Simulation summary

harmonic transition-state theory on RPBE//rev-vdW-DF2 gives the reaction HI* + F* → HF* + I* on Ru(0001) precovered with 11.8 O per nm² (supercell area of 1.02 nm²) (remark: the barrier may be too low, as DFT didn't follow the whole path; DFT didn't follow the whole path) a log10 of the forward rate constant in site⁻¹ s⁻¹ at 200 °C and unit coverages of 8.7, a log10 of the forward rate constant in site⁻¹ s⁻¹ at 300 °C and unit coverages of 9.4, a log10 of the forward rate constant in site⁻¹ s⁻¹ at 400 °C and unit coverages of 9.8 and a common logarithm of the rate constant of the back reaction in s⁻¹ per site, at 300 °C and unit coverages of -2.2. harmonic transition-state theory on rev-vdW-DF2 gives the reaction MoH2Cp2* + O* → MoH2(Cp)* + cyclo[CH(O)CHCHCHCH]* on Mo(110) (remark: this method missed its lab check on barriers; a lower minimum lies just before the saddle) a log10 of the forward rate constant in site⁻¹ s⁻¹ at 200 °C and unit coverages of 4.0, a log10 of the forward rate constant in site⁻¹ s⁻¹ at 300 °C and unit coverages of 5.7 and a log10 of the forward rate constant in site⁻¹ s⁻¹ at 400 °C and unit coverages of 6.9. harmonic transition-state theory on RPBE//rev-vdW-DF2 gives the dissociation step Zn(C5H7O2)* → Zn* + C5H7O2* (C5H7O2 = acetylacetonate) on Ir(111) (acac: acetylacetonate) a lg(k_fwd/s⁻¹) at 200 °C of 6.8, a lg(k_fwd/s⁻¹) at 300 °C of 8.0, a lg(k_fwd/s⁻¹) at 400 °C of 8.9 and a common logarithm of the rate constant of the back reaction in s⁻¹ per site, at 300 °C and unit coverages of 10.1. harmonic transition-state theory on optB88-vdW//rev-vdW-DF2 gives the bond-breaking step N2H4* → NH2NH* + hydrogen adatom on rhodium (111) with a preadsorbed NH density of 7.9 nm⁻² (supercell area of 1.01 nm²) (remark: the same calculation in rev-vdW-DF2 missed its lab check on clean surfaces' barriers; the layer rearranges into a higher form than its reference, and a lower one may exist) a lg(k_fwd/s⁻¹) at 200 °C of 1.6, a lg(k_fwd/s⁻¹) at 300 °C of 3.7, a lg(k_fwd/s⁻¹) at 400 °C of 5.1, a common logarithm of the rate constant of the back reaction in s⁻¹ per site, at 300 °C and unit coverages of 10.4 and a log10 γ (reaction probability per gas-phase collision with the surface, no blocking by the layer, 300 °C) of -8.9. harmonic transition-state theory on r2SCAN+rVV10//rev-vdW-DF2 gives the reaction CpH* → (Cp)* + H* on Al-terminated θ-CuAl2(001) (remark: the same calculation in rev-vdW-DF2 missed its lab check on barriers) a lg(k_fwd/s⁻¹) at 200 °C of 1.1, a lg(k_fwd/s⁻¹) at 300 °C of 3.3, a lg(k_fwd/s⁻¹) at 400 °C of 4.8, a common logarithm of the rate constant of the back reaction in s⁻¹ per site, at 300 °C and unit coverages of 6.2 and a log10 of the reactive sticking probability at 300 °C of -0.3. harmonic transition-state theory on optB88-vdW//rev-vdW-DF2 gives the reaction Ta(Cp)* → Ta(cyclo[CCHCHCHCH])* + H* on N-terminated ε-TaN(10-11) (remark: the same calculation in rev-vdW-DF2 missed its lab check on barriers) a lg(k_fwd/s⁻¹) at 200 °C of 6.4, a lg(k_fwd/s⁻¹) at 300 °C of 7.5, a lg(k_fwd/s⁻¹) at 400 °C of 8.3 and a common logarithm of the rate constant of the back reaction in s⁻¹ per site, at 300 °C and unit coverages of 4.1. harmonic transition-state theory on rev-vdW-DF2 gives the reaction Co(C2H5)Cl* + H* → CoCl* + C2H6* on Al/Co-terminated CoAl(110) (remark: this method missed its lab check on barriers; the program warned about an electronic state; only an estimate, as no saddle converged) a log10 of the forward rate constant in site⁻¹ s⁻¹ at 200 °C and unit coverages of 7.1, a log10 of the forward rate constant in site⁻¹ s⁻¹ at 300 °C and unit coverages of 8.2, a log10 of the forward rate constant in site⁻¹ s⁻¹ at 400 °C and unit coverages of 9.0 and a common logarithm of the rate constant of the back reaction in s⁻¹ per site, at 300 °C and unit coverages of 7.7. harmonic transition-state theory on RPBE//rev-vdW-DF2 gives the reaction MoO2Cl2* → MoOCl2* + O* on Si-terminated tetragonal MoSi2(112) precovered with 8.1 Cl per nm² (1.24 nm² cell) (remark: the surface itself rearranges; the layer rearranges into a higher form than its reference, and a lower one may exist; it may split as it lands; the layer has a lower arrangement that the search missed; may include a further rebuilding of the surface; may be too fast, as any rise to the separated fragments isn't counted; the reactant is unbound in this method, so this means little) a lg(k_fwd/s⁻¹) at 200 °C of 8.8, a lg(k_fwd/s⁻¹) at 300 °C of 9.5 and a lg(k_fwd/s⁻¹) at 400 °C of 10.1. harmonic transition-state theory on rev-vdW-DF2 predicts that the reaction Mo((CH3)3CN)2(N(CH3)2)2* → Mo(CH3C(CH2)(CH3)N)((CH3)3CN)(N(CH3)2)2* + H* on Si-terminated Mo3Si(110) (remark: this method missed its lab check on barriers) has a lg(k_fwd/s⁻¹) at 200 °C of -2.0, a lg(k_fwd/s⁻¹) at 300 °C of 0.7, a lg(k_fwd/s⁻¹) at 400 °C of 2.6, a common logarithm of the rate constant of the back reaction in s⁻¹ per site, at 300 °C and unit coverages of -0.6 and a log10 of the reactive sticking probability at 300 °C of 0.0. harmonic transition-state theory on rev-vdW-DF2 gives the reaction Al(MeCp)(CH3)2* → Al(CH3)2* + (MeCp)* on Al/Sc-terminated Al3Sc(111) (remark: this method missed its lab check on barriers) a lg(k_fwd/s⁻¹) at 200 °C of 11.9, a lg(k_fwd/s⁻¹) at 300 °C of 12.0, a lg(k_fwd/s⁻¹) at 400 °C of 12.2, a common logarithm of the rate constant of the back reaction in s⁻¹ per site, at 300 °C and unit coverages of 4.0 and a log10 of the reactive sticking probability at 300 °C of 0.0. harmonic transition-state theory on RPBE//rev-vdW-DF2 predicts that the reaction Al(CH3)2Cl* + RhCl(PF3)2* → Al(CH3)2Cl2* + Rh(PF3)2* on the Al/Rh-terminated RhAl(110) surface (remark: only an estimate, as no saddle converged; further bonds break past the saddle) has a log10 of the forward rate constant in site⁻¹ s⁻¹ at 200 °C and unit coverages of -3.8, a log10 of the forward rate constant in site⁻¹ s⁻¹ at 300 °C and unit coverages of -0.8, a log10 of the forward rate constant in site⁻¹ s⁻¹ at 400 °C and unit coverages of 1.2 and a common logarithm of the rate constant of the back reaction in s⁻¹ per site, at 300 °C and unit coverages of -7.6. harmonic transition-state theory on rev-vdW-DF2 gives the reaction Al(Cp)* → Al* + (Cp)* on Al/Ni-terminated NiAl(110) (remark: this method missed its lab check on barriers) a lg(k_fwd/s⁻¹) at 200 °C of -4.5, a lg(k_fwd/s⁻¹) at 300 °C of -1.5, a lg(k_fwd/s⁻¹) at 400 °C of 0.6, a common logarithm of the rate constant of the back reaction in s⁻¹ per site, at 300 °C and unit coverages of 9.2 and a log10 of the reactive sticking probability at 300 °C of 0.0.